We ran r2SCAN+U shifted to the HSE06 gap on V4O5F7 (space group P2_1) and found that its photon energy hν at the 1 per micron onset of direct absorption is 2.88 eV, its calculated energy difference ΔE (absorption onset minus band gap) is 0.03 eV, its photon energy hν at the 10 per micron onset of direct absorption is 3.05 eV, its absorption coefficient at 589 nm from direct transitions is 0.00 per μm and its ideal solar cell efficiency for a 0.5 μm thick absorber with direct absorption only is 5.9 %.
When lithium manganese aluminum oxide (LiMnAlO4) (space group Imma) is calculated with r2SCAN+U shifted to the HSE06 gap, the photon energy hν at the 1 per micron onset of direct absorption is 4.21 eV, the calculated energy difference ΔE (absorption onset minus band gap) is 0.27 eV, the photon energy hν at the 10 per micron onset of direct absorption is 4.43 eV, the absorption coefficient at 589 nm from direct transitions is 0.00 per μm and the ideal solar cell efficiency for a 0.5 μm thick absorber with direct absorption only is 0.0 %.
When potassium lead oxide (K6PbO5) (space group I4mm) is calculated with r2SCAN shifted to the HSE06 gap, the photon energy hν at the 1 per micron onset of direct absorption is 3.14 eV, the calculated energy difference ΔE (absorption onset minus band gap) is 0.37 eV, the photon energy hν at the 10 per micron onset of direct absorption is 3.56 eV, the absorption coefficient at 589 nm from direct transitions is 0.00 per μm and the ideal solar cell efficiency for a 0.5 μm thick absorber with direct absorption only is 2.8 %.
We ran r2SCAN shifted to the HSE06 gap on CsK2AuO2 (space group Pnma) and found that its photon energy hν at the 1 per micron onset of direct absorption is 3.53 eV, its calculated energy difference ΔE (absorption onset minus band gap) is 0.10 eV, its photon energy hν at the 10 per micron onset of direct absorption is 3.72 eV, its absorption coefficient at 589 nm from direct transitions is 0.00 per μm and its ideal solar cell efficiency for a 0.5 μm thick absorber with direct absorption only is 1.2 %.
We ran r2SCAN+U shifted to the HSE06 gap on cesium lithium uranium chloride (CsLiUCl6) (space group P312) and found that its photon energy hν at the 1 per micron onset of direct absorption is 3.32 eV, its calculated energy difference ΔE (absorption onset minus band gap) is 0.03 eV, its photon energy hν at the 10 per micron onset of direct absorption is 4.88 eV, its absorption coefficient at 589 nm from direct transitions is 0.00 per μm and its ideal solar cell efficiency for a 0.5 μm thick absorber with direct absorption only is 0.5 %.
We ran r2SCAN shifted to the HSE06 gap on Li5AtCl4 (space group P3m1) and found that its photon energy hν at the 1 per micron onset of direct absorption is 4.59 eV, its calculated energy difference ΔE (absorption onset minus band gap) is 1.38 eV, its photon energy hν at the 10 per micron onset of direct absorption is 5.71 eV, its absorption coefficient at 589 nm from direct transitions is 0.00 per μm and its ideal solar cell efficiency for a 0.5 μm thick absorber with direct absorption only is 0.5 %.
We ran r2SCAN shifted to the HSE06 gap on Rb2KDyF6 (space group P21/c) (remark: 4f levels left out) and found that its photon energy hν at the 1 per micron onset of direct absorption is 8.69 eV, its calculated energy difference ΔE (absorption onset minus band gap) is 0.08 eV, its photon energy hν at the 10 per micron onset of direct absorption is 9.54 eV, its absorption coefficient at 589 nm from direct transitions is 0.00 per μm and its ideal solar cell efficiency for a 0.5 μm thick absorber with direct absorption only is 0.0 %.
We ran r2SCAN shifted to the HSE06 gap on NH4GaBP2O8(OH) (space group P2_1/c) and found that its photon energy hν at the 1 per micron onset of direct absorption is 7.78 eV, its calculated energy difference ΔE (absorption onset minus band gap) is 0.85 eV, its photon energy hν at the 10 per micron onset of direct absorption is 8.59 eV, its absorption coefficient at 589 nm from direct transitions is 0.00 per μm and its ideal solar cell efficiency for a 0.5 μm thick absorber with direct absorption only is 0.0 %.
We ran r2SCAN+U+rVV10 shifted to the HSE06 gap on Sr2PbMnBr8 (space group P2/m) and found that its photon energy hν at the 1 per micron onset of direct absorption is 4.51 eV, its calculated energy difference ΔE (absorption onset minus band gap) is 0.24 eV, its photon energy hν at the 10 per micron onset of direct absorption is 4.62 eV, its absorption coefficient at 589 nm from direct transitions is 0.00 per μm and its ideal solar cell efficiency for a 0.5 μm thick absorber with direct absorption only is 0.0 %.
We ran r2SCAN shifted to the HSE06 gap+SOC on bismuth molybdenum oxide (Bi2MoO6) (space group I-42m) and found that its photon energy hν at the 1 per micron onset of direct absorption is 3.32 eV, its calculated energy difference ΔE (absorption onset minus band gap) is 0.02 eV, its photon energy hν at the 10 per micron onset of direct absorption is 3.57 eV, its absorption coefficient at 589 nm from direct transitions is 0.00 per μm and its ideal solar cell efficiency for a 0.5 μm thick absorber with direct absorption only is 2.0 %.
We ran r2SCAN+rVV10 shifted to the HSE06 gap on SrHg2Cl6 (space group C2/m) and found that its photon energy hν at the 1 per micron onset of direct absorption is 3.55 eV, its calculated energy difference ΔE (absorption onset minus band gap) is 0.11 eV, its photon energy hν at the 10 per micron onset of direct absorption is 4.07 eV, its absorption coefficient at 589 nm from direct transitions is 0.00 per μm and its ideal solar cell efficiency for a 0.5 μm thick absorber with direct absorption only is 1.0 %.
We ran r2SCAN shifted to the HSE06 gap on alpha-tellurium dioxide and found that its photon energy hν at the 1 per micron onset of direct absorption is 4.21 eV, its calculated energy difference ΔE (absorption onset minus band gap) is 0.06 eV, its photon energy hν at the 10 per micron onset of direct absorption is 4.51 eV, its absorption coefficient at 589 nm from direct transitions is 0.00 per μm and its ideal solar cell efficiency for a 0.5 μm thick absorber with direct absorption only is 0.0 %.
We ran r2SCAN+rVV10 shifted to the HSE06 gap on Mg2CdTeSe2 (space group Cmc21) and found that its photon energy hν at the 1 per micron onset of direct absorption is 2.89 eV, its calculated energy difference ΔE (absorption onset minus band gap) is 0.07 eV, its photon energy hν at the 10 per micron onset of direct absorption is 3.85 eV, its absorption coefficient at 589 nm from direct transitions is 0.00 per μm and its ideal solar cell efficiency for a 0.5 μm thick absorber with direct absorption only is 5.9 %.
We ran r2SCAN shifted to the HSE06 gap on NaRhF4 (space group P21/c) and found that its photon energy hν at the 1 per micron onset of direct absorption is 3.19 eV, its calculated energy difference ΔE (absorption onset minus band gap) is 0.02 eV, its photon energy hν at the 10 per micron onset of direct absorption is 3.62 eV, its absorption coefficient at 589 nm from direct transitions is 0.00 per μm and its ideal solar cell efficiency for a 0.5 μm thick absorber with direct absorption only is 2.8 %.
We ran r2SCAN shifted to the HSE06 gap on Li2BaGeS4 (space group I-42m) and found that its photon energy hν at the 1 per micron onset of direct absorption is 4.31 eV, its calculated energy difference ΔE (absorption onset minus band gap) is 1.06 eV, its photon energy hν at the 10 per micron onset of direct absorption is 4.72 eV, its absorption coefficient at 589 nm from direct transitions is 0.00 per μm and its ideal solar cell efficiency for a 0.5 μm thick absorber with direct absorption only is 0.1 %.
When germanium dioxide (space group Ama2) is calculated with r2SCAN shifted to the HSE06 gap, the photon energy hν at the 1 per micron onset of direct absorption is 6.11 eV, the calculated energy difference ΔE (absorption onset minus band gap) is 0.39 eV, the photon energy hν at the 10 per micron onset of direct absorption is 6.44 eV, the absorption coefficient at 589 nm from direct transitions is 0.00 per μm and the ideal solar cell efficiency for a 0.5 μm thick absorber with direct absorption only is 0.0 %.